First-principles data

DFT-PBEsol predicts that tetragonal IrAl3 (100) [P4_2/mnm] (13.1 Å thick film) has a calculated E_gap of 0.0 eV.

DFT-PBEsol gives Sn_{Si} in tetragonal Ti2Mn2Ir2GaSi [P-4m2] (1 out of 4) an energy of substitution of 1.7 eV.

PET-OMat-S (machine-learned potential) predicts that Ta_{Sc} in tetragonal LaSc2Ga2 [I4/mmm] (1 out of 10) has an energy of substitution of 1.0 eV.

DFT (LDA) gives a sheet of Mg2Al2Se3Te2 [P-3m1] (1 layer) an electron affinity (EA) of 3.0 eV.

DFT-HSE06 gives tetragonal ordered LaGa0.8Al0.2 (101) [P4/mmm] (7.3 Å thick film) an E_vac − E_F of 3.3 eV.

DFT-PBEsol gives Rh5Co8Ni3 [P3m1] a bulk modulus of 248 GPa.

DFT (LDA) predicts that S_{Se}^{0} (site 4 of 5) in trigonal Pt5S4Se5Te [P3m1] (pure-element reservoirs, 45-atom supercell) (remark: doubtful: it includes the strain energy of another functional's geometry) has an energy of formation of -0.3 eV.

HISS gives a nanosheet of monoclinic Pt4SSe4Te3 [Pm] (number of layers: 1) a calculated minimum direct band gap of 1.506 eV.

TM predicts that monoclinic Y3Sc2InN6 (100) [C2/m] (10.0 Å thick film) has an electron affinity (EA) of 2.4 eV.

SevenNet-0 (machine-learned potential) gives monoclinic Tl2ReCl2Br4 (001) [C2/m] (5.9 Å thick film) (remark: not the ground state) a surface energy γ of 0.0 J/m2.

OFR2 gives Vac_{Se}^{0} (site 1 of 3) in monoclinic ordered HfSe1.5Te0.5 [C2/m] (pure-element reservoirs, 24-atom supercell) (remark: doubtful: it includes the strain energy of another functional's geometry) an energy of formation of 4.0 eV.

DFT-PBEsol predicts that the (010) surface of FeF2 [Pbcn] (11.5 Å film) (remark: not the ground state) has a surface energy γ of 0.7 J/m2.

DFT-HSE06 predicts that monoclinic lanthanum yttrium sulfide (010) [P2_1/m] (11.9 Å thick film) has an IP of 5.9 eV.

DFT-r2SCAN gives tetragonal HfTa2Ge2 [P4/mbm] a formation energy of -0.5 eV/atom.

DFT-r2SCAN predicts that S_{Cl} in melanothallite (Cu2OCl2) (25% S doping) has a cell parameter along the c axis of 9.830 angstrom, an average bond length at the dopant site (2 nearest neighbors) of 2.158 angstrom and a change in cell volume per atom of 1.317 %.

DFT-HSE06 gives the (001) surface of NaReF6 [Fm-3m] (8.4 Å film) (remark: doubtful: differences from other cells or methods may come from unequal k-meshes, smearings or other settings) an IP of 7.6 eV.

TASK predicts that orthorhombic BaAg2HfSe4 [I222] has a m_e* of 0.72 m₀.

DFT (LDA) predicts that orthorhombic TiMoGe2Si2 [F222] has an electronic DOS in a window of about ±0.4 eV centered on the Fermi energy of 0.396 states/eV per atom.

DFT-HSE06 gives Vac_{S}^{0} (site 3 of 4) in triclinic K2B2S7 [P-1] (pure-element reservoirs, 44-atom supercell) (remark: doubtful: it includes the strain energy of another functional's geometry) an energy of formation of 0.6 eV.

HSE12s predicts that monoclinic Sr2Ag2In (010) [C2/c] (6.1 Å thick film) has an E_vac − E_F of 2.8 eV.

vdW-DF3-opt1 gives orthorhombic barium triselenide (001) [Cmcm] (8.8 Å thick film) an electron affinity (EA) of 3.9 eV.

rev-vdW-DF2 predicts that tetragonal Ta2Co [I4/mcm] has an electronic DOS in a window of about ±0.4 eV centered on the Fermi energy of 0.915 states/eV per atom.

DFT-r2SCAN gives Ga_{In} in monoclinic MgCuInTe3 [Cm] (1 out of 6) a unit-cell parameter a of 14.76 angstrom, a b of 4.451 angstrom, a cell parameter along the c axis of 6.285 angstrom, an average bond length at the dopant site (4 nearest neighbors) of 2.669 angstrom and a change in cell volume per atom of -1.006 %.

DFT-r2SCAN predicts that tetragonal Sr4Bi2O (100) [I4mm] (9.9 Å thick film) has an electron affinity (EA) of 2.4 eV.